low-density amorphous InGaZnO<sub>4</sub> (5.24 g/cm³), In atom (neighbours O at 2.07, 2.10, 2.13, 2.16 and 2.32 Å; nearest metal Zn at 2.97 Å; 4.09 Å from the defect) at an O vacancy holding two H (charge +1; as one H on metal and a hydroxyl; the missing O was bonded to 1 In, 1 Ga and 1 Zn; nearest metals Ga at 1.7 Å, Zn at 2.0 Å, Zn at 2.9 Å, In at 3.0 Å and In at 3.6 Å); LAK on r2SCAN geometries (remark: not checked against measurements; a learned potential made the glass; the isotropic part lacks core polarization); ¹¹⁵In isotropic hyperfine coupling constant 209 MHz; ¹¹⁵In hyperfine coupling tensor principal component (smallest in magnitude) 205 MHz; principal value of A(¹¹⁵In) with the second-largest magnitude 206 MHz; A<sub>max</sub>(¹¹⁵In) (hyperfine principal value of largest magnitude) 216 MHz